Computed values

Within r²SCAN with semicore states, an O atom (bonded to 2 Ga and 1 Zn at 1.79 to 1.94 Å) in a-GaZnO (Ga:Zn = 2:1) (quenched structure 8, no defects) (remark: such values missed their lab check; a learned potential made the glass) is found to have a ¹⁷O NMR quadrupolar coupling parameter C_Q of 5.11 MHz.
An O atom (bonded to 3 In and 1 Zn; to 3 In without the defect; 3.05 Å from the defect) at an O vacancy (charge 0; the missing O was bonded to 4 In; nearest metals In at 1.9 Å, In at 2.3 Å, In at 2.5 Å, In at 2.7 Å and Zn at 3.1 Å) in a-InZnO (In:Zn = 5:1) was studied in r²SCAN (remark: such values missed their lab check; a learned potential made the glass; it may ionize in a larger cell), where its ¹⁷O NMR quadrupolar coupling parameter C_Q equals -2.98 MHz and its quadrupole asymmetry parameter η equals 0.28.
Within LAK on r²SCAN geometries, an O atom (bonded to 3 In and 1 Zn; 2.90 Å from the defect) at an O vacancy holding one H (charge +1; as H on metal; the missing O was bonded to 2 In, 1 Ga and 1 Zn; nearest metals Ga at 1.9 Å, Zn at 2.1 Å, In at 2.3 Å, In at 2.7 Å and In at 3.2 Å) in amorphous InGaZnO_x (In/Ga/Zn molar ratio 3/2/1) (remark: such values missed their lab check; a learned potential made the glass; the sign means little, as η is near 1) is found to have a ¹⁷O NMR quadrupolar coupling parameter C_Q of 1.91 MHz.
An O atom (bonded to 2 Ga and 2 Zn; 3.24 Å from the defect) at an O vacancy holding one H (charge +1; as H on metal; the missing O was bonded to 2 Ga and 1 Zn; nearest metals Ga at 1.8 Å, Zn at 2.1 Å, Ga at 2.8 Å, Zn at 2.9 Å and Ga at 3.2 Å) in a-GaZnO (Ga:Zn = 1:1) was studied in LAK on r²SCAN geometries (remark: such values missed their lab check; a learned potential made the glass), where its ¹⁷O NMR quadrupolar coupling parameter C_Q equals 3.64 MHz.
Within r²SCAN, an O atom (bonded to 1 In and 2 Ga; 2.38 Å from the defect) at an O vacancy (charge 0; the missing O was bonded to 2 In, 1 Ga and 1 Zn; nearest metals Zn at 1.4 Å, In at 1.8 Å, In at 2.3 Å, Ga at 2.7 Å and Ga at 3.8 Å) in amorphous In-Ga-Zn oxide (In:Ga:Zn = 2:3:1) (remark: such values missed their lab check; a learned potential made the glass) is found to have a ¹⁷O NMR quadrupolar coupling parameter C_Q of 5.68 MHz and a quadrupole asymmetry parameter η of 0.58.
Within r²SCAN, an O atom (bonded to 3 Ga; 3.23 Å from the defect) at interstitial H (charge -1; as a hydroxyl; nearest metals Ga at 2.5 Å, Zn at 2.6 Å, Ga at 2.7 Å, Zn at 2.8 Å and Ga at 3.0 Å) in amorphous Ga-Zn oxide (Ga:Zn = 5:1) (remark: such values missed their lab check; a learned potential made the glass; metals trap two of the electrons) is found to have a ¹⁷O NMR quadrupolar coupling parameter C_Q of 5.12 MHz and a quadrupole asymmetry parameter η of 0.16.
An O atom (bonded to 2 In and 1 Ga; 3.81 Å from the defect) at interstitial H (charge -1; as a hydroxyl; nearest metals In at 2.5 Å, Ga at 2.7 Å, In at 2.8 Å, In at 2.8 Å and Ga at 2.9 Å) in a-InGaO (In:Ga = 2:1) was studied in LAK on r²SCAN geometries (remark: such values missed their lab check; a learned potential made the glass; it may ionize in a larger cell; metals trap two of the electrons, and in HSE06 such forms are almost never as stable as charge +1; includes a lasting rearrangement of the glass), where its ¹⁷O NMR quadrupolar coupling parameter C_Q equals 5.02 MHz.
An O atom (bonded to 3 Zn; 2.98 Å from the defect) at an O vacancy holding one H (charge -1; as H on metal; the missing O was bonded to 1 Ga and 3 Zn; nearest metals Zn at 1.8 Å, Zn at 1.9 Å, Zn at 1.9 Å, Ga at 2.3 Å and Zn at 3.2 Å) in a-GaZnO (Ga:Zn = 1:2) was studied in HSE06 on r²SCAN geometries (remark: such values missed their lab check; a learned potential made the glass; metals trap two of the electrons, and in HSE06 such forms are almost never as stable as charge +1), where its ¹⁷O NMR quadrupolar coupling parameter C_Q equals 4.69 MHz.
An O atom (bonded to 4 In at 2.13 to 2.31 Å) in amorphous InGaZnO_x (In/Ga/Zn molar ratio 4/1/1) (quenched structure 6, no defects) was studied in LAK on r²SCAN geometries (remark: such values missed their lab check; a learned potential made the glass), where its ¹⁷O NMR quadrupolar coupling parameter C_Q equals 2.10 MHz.
Within HSE06 on r²SCAN geometries, an O atom (neighbours Ga at 1.83 Å (which has 4 O), Ga at 1.89 Å (4 O), Zn at 2.18 Å (5 O), In at 2.50 Å (6 O); 3.86 Å from the defect) at an O vacancy (charge +2; the missing O was bonded to 3 Ga; nearest metals Ga at 1.9 Å, Ga at 2.1 Å, Ga at 2.4 Å, Ga at 3.3 Å and Ga at 3.3 Å) in amorphous In-Ga-Zn oxide (In:Ga:Zn = 1:3:2) (remark: such values missed their lab check; a learned potential made the glass; includes a lasting rearrangement of the glass) is found to have a ¹⁷O NMR quadrupolar coupling parameter C_Q of 3.16 MHz and a quadrupole asymmetry parameter η of 0.40.
Within HSE06 on r²SCAN geometries, an O atom (bonded to 1 In, 1 Ga and 2 Zn; 2.90 Å from the defect) at an O vacancy holding one H (charge +1; as H on metal; the missing O was bonded to 1 Ga and 3 Zn; nearest metals Ga at 1.7 Å, Zn at 2.0 Å, Zn at 2.1 Å, Zn at 2.6 Å and Zn at 3.4 Å) in amorphous In-Ga-Zn oxide (In:Ga:Zn = 1:3:6) (remark: such values missed their lab check; a learned potential made the glass) is found to have a ¹⁷O NMR quadrupolar coupling parameter C_Q of -3.07 MHz.
Within LAK on r²SCAN geometries, an O atom (bonded to 2 In and 1 Ga; 3.43 Å from the defect) at an O vacancy holding one H (charge -1; as H on metal; the missing O was bonded to 2 In and 2 Ga; nearest metals In at 1.8 Å, Ga at 2.0 Å, In at 2.1 Å, Ga at 2.5 Å and Ga at 3.7 Å) in amorphous In-Ga oxide (In:Ga = 1:2) (remark: such values missed their lab check; a learned potential made the glass; metals trap two of the electrons, and in HSE06 such forms are almost never as stable as charge +1) is found to have a ¹⁷O NMR quadrupolar coupling parameter C_Q of 5.73 MHz.
Within LAK on r²SCAN geometries, an O atom (bonded to 4 In; 2.76 Å from the defect) (the lower in coupling of 2 such) at an O vacancy holding one H (charge +1; as H on metal; the missing O was bonded to 4 In; nearest metals In at 2.0 Å, In at 2.2 Å, In at 2.4 Å, In at 2.6 Å and In at 3.3 Å) in a-InGaO (In:Ga = 3:1) (remark: such values missed their lab check; a learned potential made the glass) is found to have a ¹⁷O NMR quadrupolar coupling parameter C_Q of -2.79 MHz.
An O atom (bonded to 2 In and 1 Ga; 2.49 Å from the defect) at an O vacancy (charge +2; the missing O was bonded to 1 In and 2 Ga; nearest metals Ga at 2.0 Å, In at 2.1 Å, In at 2.8 Å, Ga at 3.0 Å and Ga at 3.1 Å) in InGaZnO4 quenched into the amorphous state at 270 K ps⁻¹ was studied in r²SCAN (remark: such values missed their lab check; a learned potential made the glass), where its ¹⁷O NMR quadrupolar coupling parameter C_Q equals 5.83 MHz and its quadrupole asymmetry parameter η equals 0.11.
An O atom (bonded to 3 In and 1 Zn; 3.15 Å from the defect) at an O vacancy (charge 0; the missing O was bonded to 2 In and 1 Zn; nearest metals In at 2.0 Å, Zn at 2.3 Å, In at 2.6 Å, Zn at 2.6 Å and In at 3.0 Å) in amorphous In-Ga-Zn oxide (In:Ga:Zn = 2:1:3) was studied in HSE06 on r²SCAN geometries (remark: such values missed their lab check; a learned potential made the glass; it may ionize in a larger cell), where its ¹⁷O NMR quadrupolar coupling parameter C_Q equals 3.06 MHz.
Within HSE06 on r²SCAN geometries, an O atom (bonded to 3 In and 1 Ga; to 2 In and 1 Ga without the defect; 3.38 Å from the defect) at an O vacancy with one H 3.2 Å away (charge -1; as H on metal; the missing O was bonded to 1 In and 2 Ga; the metals nearest to the vacant site are In at 1.7 Å, Ga at 1.7 Å, Ga at 2.2 Å, Ga at 2.6 Å and Ga at 3.5 Å) in a-InGaO (In:Ga = 1:1) (remark: such values missed their lab check; a learned potential made the glass; metals trap two of the electrons, and in HSE06 such forms are almost never as stable as charge +1; includes a lasting rearrangement of the glass) is found to have a ¹⁷O NMR quadrupolar coupling parameter C_Q of 3.57 MHz.
An O atom (bonded to 4 Zn; 3.63 Å from the defect) at an O vacancy (charge 0; the missing O was bonded to 4 Zn; nearest metals Zn at 1.7 Å, Zn at 1.8 Å, Zn at 1.9 Å, Zn at 2.1 Å and Zn at 3.2 Å) in a-InZnO (In:Zn = 1:5) was studied in LAK on r²SCAN geometries (remark: such values missed their lab check; a learned potential made the glass; it may ionize in a larger cell; the sign means little, as η is near 1), where its ¹⁷O NMR quadrupolar coupling parameter C_Q equals -2.57 MHz.
Within HSE06 on r²SCAN geometries, an O atom (bonded to 1 Ga and 2 Zn; 1.73 Å from the defect) at interstitial H (charge -1; as a hydroxyl; nearest metals Zn at 2.3 Å, Zn at 2.3 Å, Ga at 2.4 Å, Zn at 2.4 Å and Zn at 2.6 Å) in a-GaZnO (Ga:Zn = 1:5) (remark: such values missed their lab check; a learned potential made the glass; it may ionize in a larger cell; metals trap two of the electrons, and in HSE06 such forms are almost never as stable as charge +1) is found to have a ¹⁷O NMR quadrupolar coupling parameter C_Q of 4.29 MHz.
Within LAK on r²SCAN geometries, an O atom (bonded to 3 Ga at 1.90 to 1.98 Å) in amorphous Ga2O3 (a-Ga2O3) (quenched structure 8, no defects) (remark: such values missed their lab check; a learned potential made the glass) is found to have a ¹⁷O NMR quadrupolar coupling parameter C_Q of 5.30 MHz.
An O atom (bonded to 1 In, 1 Ga and 2 Zn; 3.80 Å from the defect) at an O vacancy (charge 0; the missing O was bonded to 3 Ga; nearest metals Ga at 2.2 Å, Ga at 2.3 Å, Ga at 2.3 Å, Zn at 2.8 Å and Ga at 3.1 Å) in amorphous InGaZnO_x (In/Ga/Zn molar ratio 1/4/1) was studied in r²SCAN (remark: such values missed their lab check; a learned potential made the glass; includes a lasting rearrangement of the glass), where its ¹⁷O NMR quadrupolar coupling parameter C_Q equals -3.22 MHz and its quadrupole asymmetry parameter η equals 0.61.
Within r²SCAN, an O atom (bonded to 2 In and 2 Zn; 2.76 Å from the defect) at an O vacancy with one H 3.6 Å away (charge -1; as H on metal; the missing O was bonded to 1 In and 3 Zn; the metals nearest to the vacant site are In at 2.0 Å, Zn at 2.1 Å, In at 2.4 Å, In at 2.6 Å and Zn at 3.1 Å) in amorphous In-Zn oxide (In:Zn = 1:1) (remark: such values missed their lab check; a learned potential made the glass; it may ionize in a larger cell; metals trap two of the electrons, and in HSE06 such forms are almost never as stable as charge +1) is found to have a ¹⁷O NMR quadrupolar coupling parameter C_Q of 3.21 MHz and a quadrupole asymmetry parameter η of 0.39.
Within HSE06 on r²SCAN geometries, an O atom (bonded to 2 In and 2 Zn; 3.24 Å from the defect) at interstitial H (charge -1; as H on metal; nearest metals Zn at 1.6 Å, In at 2.0 Å, Zn at 2.4 Å, Zn at 2.6 Å and Zn at 3.2 Å) in amorphous InGaZnO_x (In/Ga/Zn molar ratio 5/1/6) (remark: such values missed their lab check; a learned potential made the glass; usually not the lowest form at this charge; includes a lasting rearrangement of the glass) is found to have a ¹⁷O NMR quadrupolar coupling parameter C_Q of -2.22 MHz.
An O atom (bonded to 1 In and 2 Ga; 3.39 Å from the defect) at an O vacancy (charge +2; the missing O was bonded to 2 In and 2 Ga; nearest metals Ga at 1.7 Å, Ga at 2.2 Å, In at 2.5 Å, In at 2.9 Å and Ga at 3.1 Å) in a-InGaO (In:Ga = 1:5) was studied in HSE06 on r²SCAN geometries (remark: such values missed their lab check; a learned potential made the glass; includes a lasting rearrangement of the glass; the sign means little, as η is near 1), where its ¹⁷O NMR quadrupolar coupling parameter C_Q equals 3.44 MHz.
An O atom (bonded to 2 In and 2 Zn; 3.92 Å from the defect) at an O vacancy holding one H (charge -1; as H on metal; the missing O was bonded to 3 In and 1 Zn; nearest metals In at 1.6 Å, In at 2.0 Å, Zn at 2.3 Å, In at 2.7 Å and In at 3.6 Å) in amorphous In-Zn oxide (In:Zn = 1:3) was studied in r²SCAN (remark: such values missed their lab check; a learned potential made the glass; it may ionize in a larger cell; metals trap two of the electrons, and in HSE06 such forms are almost never as stable as charge +1), where its ¹⁷O NMR quadrupolar coupling parameter C_Q equals -1.59 MHz and its quadrupole asymmetry parameter η equals 0.89.
An O atom (bonded to 2 In and 2 Zn at 1.91 to 2.18 Å) in a-InZnO (In:Zn = 2:1) (quenched structure 4, no defects) was studied in LAK on r²SCAN geometries (remark: such values missed their lab check; a learned potential made the glass), where its ¹⁷O NMR quadrupolar coupling parameter C_Q equals 1.70 MHz.
Within r²SCAN, an O atom (bonded to 1 In, 1 Ga and 1 Zn; 3.85 Å from the defect) at interstitial H (charge +1; as a hydroxyl; nearest metals Ga at 2.5 Å, Zn at 2.5 Å, Zn at 2.6 Å, In at 2.8 Å and Ga at 3.0 Å) in amorphous InGaZnO_x (In/Ga/Zn molar ratio 1/2/1) (remark: such values missed their lab check; a learned potential made the glass) is found to have a ¹⁷O NMR quadrupolar coupling parameter C_Q of 6.17 MHz and a quadrupole asymmetry parameter η of 0.46.
Within LAK on r²SCAN geometries, an O atom (bonded to 2 In and 2 Zn at 1.94 to 2.44 Å) in a-InZnO (In:Zn = 1:2) (quenched structure 6, no defects) (remark: such values missed their lab check; a learned potential made the glass) is found to have a ¹⁷O NMR quadrupolar coupling parameter C_Q of 2.65 MHz.